Simulation summary

Calculations on CO₂ adsorbed on non-crystalline SiO₂ after drying, with strained, exposed Si atoms and 1.4 free OH per square nanometre (coverage 0.69 per nm², reacted: 1 of its O on 1 Si, its C on 1 O, inserted into a surface bond, and in the surface 1 Si-O bond opened and 1 Si-O bond formed) with r²SCAN+rVV10 (remark: this method missed its lab check; one small patch, and a learned potential made the glass; the surface is metastable, as it has a lower form; other products may be lower) yield a reactive adsorption energy from the gas (negative if exothermic) of -1.01 eV.
Calculations on TaCl5 adsorbed on bare Si(100), with buckled dimers (p(2×2)) (coverage 0.85 per nm², reacted: split into TaCl4 (on Si) and Cl (on Si), 1 Ta-Cl bond opened) with RPBE-D3//r²SCAN+rVV10 (remark: the same calculation in r2SCAN+rVV10 missed its lab check; other products may be lower) yield a reactive adsorption energy from the gas (negative if exothermic) of -2.11 eV.
Calculations on Zr(NMe2)4 adsorbed on hydroxylated rutile SnO2(110), with 4.7 terminal OH and 4.7 bridging OH per nm² (coverage 0.78 per nm², reacted: ZrC8H26N4 (with H2 from the surface, on O)) with HSE06-D3//r²SCAN+rVV10 (remark: not checked against measurements; depends on the slab's thickness; other products may be lower) yield a reactive adsorption energy from the gas (negative if exothermic) of -3.46 eV.
With HSE06-D3//r²SCAN+rVV10, we obtain for SiMe2Cl2 adsorbed on amorphous HfO2 with 6.7 OH per nm² (coverage 0.84 per nm², reacted: split into SiC2H6Cl (on O) and Cl (on Hf), 1 Si-Cl bond opened) (remark: not checked against measurements; one small patch, and a learned potential made the glass; other products may be lower) a reactive adsorption energy from the gas (negative if exothermic) of -1.85 eV.
Calculations on PCl₃ adsorbate on the clean (110) surface of tungsten (coverage 0.88 per nm², reacted: split into P (on W) and 3 × Cl (on W), 3 P-Cl bonds opened) with r²SCAN+rVV10 (remark: this method missed its lab check; other products may be lower) yield a reactive adsorption energy from the gas (negative if exothermic) of -9.00 eV.
Calculations on Ta(NMe2)5 adsorbed on Ru(0001), with a full layer of H in fcc hollows (coverage 0.99 per nm², reacted: TaC10H31N5 (with H from the surface, unbound)) with r²SCAN+rVV10 (remark: not checked against measurements; other products may be lower) yield a reactive adsorption energy from the gas (negative if exothermic) of -1.33 eV.
Calculations on the Br₂/cubic TaN(100) adsorption system (bare surface, distorted) (coverage 0.65 per nm², reacted: split into 2 × Br (on Ta), 1 Br-Br bond opened) with rev-vdW-DF2 (remark: the same calculation in r2SCAN+rVV10 missed its lab check; the thin slab distorts; the surface is metastable, as it has a lower form) yield a reactive adsorption energy from the gas (negative if exothermic) of -5.13 eV.
Calculations on Cl₂/Ge(100)-(2×1)-Cl (one Cl bonded to each dimer atom) (coverage 0.78 per nm², reacted: split into 2 × Cl (on Ge), 1 Cl-Cl bond opened) with HSE06-D3//r²SCAN+rVV10 (remark: not checked against measurements; other products may be lower) yield a reactive adsorption energy from the gas (negative if exothermic) of -1.60 eV.
With vdW-DF2, we obtain for NF₃ on clean TiN(100) (coverage 0.86 per nm², reacted: split into N (on N and Ti) and 3 × F (on Ti), 3 F-N bonds opened) (remark: the same calculation in r2SCAN+rVV10 missed its lab check; other products may be lower) a reactive adsorption energy from the gas (negative if exothermic) of -10.81 eV.
Calculations on CF on a (2×2)-O overlayer at fcc hollows on Ir(111), θ_O = 1/4 ML (coverage 0.98 per nm², reacted: split into CO (with O from the surface, on Ir) and F (on Ir), 1 C-F bond opened) with vdW-DF2 (remark: not checked against measurements; other products may be lower) yield a reactive adsorption energy from the gas (negative if exothermic) of -5.64 eV.
With vdW-DF2, we obtain for MoOCl4 adsorbed on Mo(110), with half a layer of O in threefold hollows (2×1) (coverage 0.89 per nm², reacted: split into MoOCl3 (on Mo and O) and Cl (on Mo), 1 Mo-Cl bond opened) (remark: not checked against measurements; other products may be lower) a reactive adsorption energy from the gas (negative if exothermic) of -2.58 eV.
Calculations on AlEt3 adsorbed on bare Ni(111) (coverage 1.20 per nm², reacted: split into AlC4H10 (on Ni) and C2H5 (on Ni), 1 Al-C bond opened) with vdW-DF2 (remark: the same calculation in r2SCAN+rVV10 missed its lab check; counts from the monomer, though the vapour can be largely dimers; other products may be lower) yield a reactive adsorption energy from the gas (negative if exothermic) of -1.07 eV.